Computed values

formula & symmetry & case & functional & remark & result & lab value \\
\hline
D022 NbAl$_3$ & I4/mmm & - & HSE & - & calculated band gap 0.00 eV & NbAl3 (tI8 (Al3Ti type), I4/mmm): band gap 0 eV (a metal, no gap) \\
ordered CsPbAs$_{0.5}$P$_{0.5}$ & R3m & SL with (m, n) = (2, 2) & PET-OMAD-S (machine-learned potential) & - & volume 35.4 Å³ per atom & - \\
Y2ZnMg & P4/mmm & - & GGA-PBEsol & - & density of states within about 0.4 eV of the Fermi level 0.934 states/eV per atom & - \\
ordered CaSn$_2$Se$_{1.5}$S$_{1.5}$ & P2/m & SL with (m, n) = (1, 1) & HLE17 & - & mean electron effective mass 0.28 electron masses & - \\
TiBr$_2$I$_2$ & Cmmm & - & rev-vdW-DF2 & - & volume 32.0 Å³ per atom & - \\
Te2Se & - & sheet, two layers, parallel, Te over Te & HSE06+D3 & doubtful: a label or description may not fit the structure that was computed & calculated smallest direct gap 1.047 eV; binding energy of the two layers 0.239 J/m² & - \\
CuBSeS & I212121 & 1 + 1 superlattice & SevenNet-0+D3(BJ) (machine-learned potential) & - & formation energy -0.30 eV per atom & - \\
ordered K$_{0.5}$Na$_{0.5}$CuTe$_{0.5}$Se$_{0.5}$ & P3m1 & SL with (m, n) = (1, 1) & LC-ωPBE & - & volume 23.6 Å³ per atom & - \\
SrCdBiH & P4/nmm & - & HSE & - & calculated band gap 0.96 eV & - \\
CuPN2 & I-42d & - & DD-RSH-CAM & - & calculated band gap 4.30 eV & - \\
Ca2La2Zn2Al & R3m & 4 + 4 superlattice & PET-OMat-S (machine-learned potential) & - & formation energy -0.19 eV per atom & - \\
AgPtB & P-6m2 & 2 + 2 superlattice & TPSS & - & density of states within about 0.4 eV of the Fermi level 0.301 states/eV per atom & - \\
K$_2$RuI$_6$ & Fm$\bar{3}$m & - & GGA-PBEsol & - & net magnetic moment 0.22 μB per atom & - \\
ordered Zr$_{0.5}$Ti$_{0.5}$Si$_{0.5}$Ge$_{0.5}$ & Pmm2 & SL with (m, n) = (2, 2) & GGA-PBEsol & - & volume 16.4 Å³ per atom & - \\
NiPdB & P4/mbm & SL with (m, n) = (1, 1) & LDA & - & calculated band gap 0.00 eV & - \\
Rb$_2$MnCl$_4$ & I4/mmm & - & LDA & not the ground state & formation energy -1.87 eV per atom & - \\
Au$_2$AgIn & Pmmn & - & vdW-DF2 & doubtful: it includes the strain energy of another functional's geometry & formation energy 0.14 eV per atom & - \\
Ir$_3$PtCoNi & Pc & SL with (m, n) = (2, 2) & GGA-PBEsol & - & density of states within about 0.4 eV of the Fermi level 1.260 states/eV per atom; spin polarisation near the Fermi level -20.42 %; largest spin moment on one atom 1.936 μB & - \\
Rh$_6$CoNi & P4/mmm & SL with (m, n) = (1, 1) & TM & doubtful: it includes the strain energy of another functional's geometry & formation energy 0.05 eV per atom & - \\
rock-salt CaO & Fm$\bar{3}$m & - & evGW0@r2SCAN & - & calculated band gap 6.36 eV & band gap 6.9 eV (direct, optical) \\
TaNbPd6 & Pmm2 & 1 + 1 superlattice & r²SCAN & - & formation energy -0.46 eV per atom & - \\
FeN2 & Pnnm & - & r²SCAN & - & formation energy 0.20 eV per atom & - \\
CdZn$_2$BiSb & P3m1 & SL with (m, n) = (3, 3) & GGA-PBEsol & - & volume 24.3 Å³ per atom & - \\
ordered Al$_{0.5}$Ga$_{0.5}$ & C2/m & SL with (m, n) = (2, 2) & PET-MAD-S 1.6 (machine-learned potential) & doubtful: it relaxed to a cell whose proportions differ from the given one's by over 8% & volume 17.4 Å³ per atom & - \\
AlSe & Fm-3m & - & LDA & - & density of states within about 0.4 eV of the Fermi level 0.412 states/eV per atom & - \\
MnFePtNi$_3$ & Pmmm & SL with (m, n) = (1, 1) & OFR2 & doubtful: it includes the strain energy of another functional's geometry & formation energy -0.05 eV per atom & - \\
KScO2 & P63/mmc & - & GGA-PBEsol & - & onset of strong absorption (10 per μm) 4.389 eV; reflectance at 589 nm 12.71 %; refractive index at 589 nm 2.108; extinction coefficient at 589 nm 0.000; refractive index at 193 nm 2.119; extinction coefficient at 193 nm 0.606 & - \\
Ag$_2$AsPSe$_2$ & Pmn2$_1$ & SL with (m, n) = (2, 2) & TASK & - & calculated band gap 0.00 eV & - \\
NbSeSH & R3m & SL with (m, n) = (1, 1) & HSE06+D3(BJ) & - & mean electron effective mass 0.59 electron masses & - \\
AlB2-type MgB$_2$ & - & - & AM05 & - & density of states within about 0.4 eV of the Fermi level 0.230 states/eV per atom & - \\
AgIn3SbAsSe2 & Pm & 2 + 2 superlattice & M06-SX & - & calculated band gap 0.25 eV & - \\
NbVSe$_4$ & R3m & SL with (m, n) = (1, 1) & r2SCAN+D3(BJ) & - & formation energy -0.89 eV per atom & - \\